First-principles data

CrGe4V3Zr4 in C2/m, monoclinic | r2SCAN | E_f: -0.7 eV per atom
BaSn3O4 in P-62c | MACE-MPA-0 (machine-learned potential) | E_f: -1.8 eV per atom